DFT-LDA predicts that CdZn5S3O3 (No. 156) has a formation energy from the elements of -1.10 eV per atom. HSE06@PBE gives a sheet of SnGeSe2 (Pmc21) (1 layer) a calculated direct band gap of 1.707 eV. MACE-MPA-0 (machine-learned potential) gives a neutral Cd vacancy (next to 4 S) in Cd2SSe (P3m1) (32-atom cell, from the pure elements) a formation enthalpy of 2.59 eV. HSE06@PBE gives wurtzite gallium nitride(10-10) (No. 186) (8.3 Å film) a calculated energy gap of 2.86 eV. Measurements on bulk GaN (2H, P63mc) find a band gap of 3.39 eV (direct). SevenNet-l3i5 (machine-learned potential) predicts that sodium silver fluoride (NaAgF2) (No. 6) has a bulk modulus of 49 GPa. vdW-DF-cx gives GeBi2Te4 (No. 160) (remark: doubtful: it includes the strain energy of another functional's geometry) a formation energy from the elements of -0.18 eV per atom. As measured, GeBi2Te4 (R-3m) has a formation enthalpy of -114 kJ/mol. GGA-PBEsol predicts that a lanthanum-on-hafnium substitution in sodium zinc hafnium oxide (Na2ZnHfO4) (No. 12) (25% La) (remark: doubtful) has a total spin magnetic moment of the cell of 0.345 μ_B and a maximum spin magnetic moment on a single atom of 0.062 μ_B. GGA-PBE predicts that ordered Sc0.6Al0.1In0.3N (No. 38) has a mean atomic volume of 11.8 Å^3/atom. GGA-PBE gives 4H-copper(10-10) (6.7 Å film) a surface energy of 1.36 J m-2. Experiment gives Cu (Fm-3m) a mean surface energy of 1.78 J/m². PET-OMat-S (machine-learned potential) gives AlIn3N4 (P-43m) a H_V (empirical estimate) of 10.54 GPa, a longitudinal acoustic velocity (polycrystalline average) of 6.109 km s⁻¹, a polycrystalline transverse sound velocity of 3.381 km s⁻¹ and a Debye temperature Θ_D from the average sound velocity of 459.5 K. GGA-PBEsol predicts that In2GaAl3P3As3 (No. 8) (remark: doubtful) has a static dielectric constant ε_0 of 12.8. revTPSS gives ordered Mg0.5Hg0.5Se0.5Te0.5(11-20) (No. 156) (8.9 Å film) a calculated direct band gap of 1.464 eV. SevenNet-l3i5 (machine-learned potential) gives the (100) facet of tungsten titanium oxide (WTiO4) (No. 51) (7.9 Å film) a surface energy of 0.66 J m-2. GGA-PBEsol predicts that tungsten mononitride(10-10) (No. 186) (5.0 Å film) has a mean NN distance of 1.913 angstrom, a z_max − z_min of the slab's atomic positions of 3.462 angstrom and a min. internuclear distance of 1.913 angstrom. PET-OMat-S+D3(BJ) (machine-learned potential) gives S substituting for Cl (next to 2 K and 4 Rb) in K2RbCl3 (I4/mmm) (1 in 15) a substitution energy of 3.35 eV. PBE+D3(BJ) predicts that CaMg2I6 (C2/m) (remark: without LO-TO splitting) has a highest-frequency Γ mode without LO–TO splitting of 247 cm⁻¹. DFT-LDA predicts that SnGeO4 (P21/c) has a mean atomic volume of 10.3 Å^3/atom. GGA-PBEsol predicts that the (001) surface of TaNb2C3 (I4/mmm) (6.7 Å film) has a calculated energy gap of 0.00 eV. PET-OMat-S (machine-learned potential) gives gallium aluminum arsenide (GaAl5As6) (No. 12) a mean atomic volume of 19.0 Å^3/atom. PBE+D3(BJ) gives a phosphorus-on-sulfur substitution in 1T-vanadium disulfide (1 in 18) a substitution energy of 1.29 eV. DFT-LDA predicts that a 2D sheet of aluminum nitride (No. 187) (2 layers) has a calculated energy gap of 2.53 eV. In the lab, bulk AlN (wurtzite, P63mc) shows a band gap of 6.23 eV (direct). r²SCAN gives Pb10S8TeSe (P-1) (remark: doubtful) a m_h* (harmonic average over directions) of 0.164 m_e. GGA-PBEsol predicts that a neutral vacancy on the selenium sublattice in ordered PbS0.5Se0.5 (No. 47) (under +0.75% of biaxial strain in the (100) plane ({110} on the underlying cubic axes), 32-atom cell, from the pure elements) has a formation enthalpy of 2.07 eV. r²SCAN gives intermetallic RuCo3Ni2(110) (No. 47) (4.1 Å film) (remark: doubtful) a work function φ of 5.03 eV.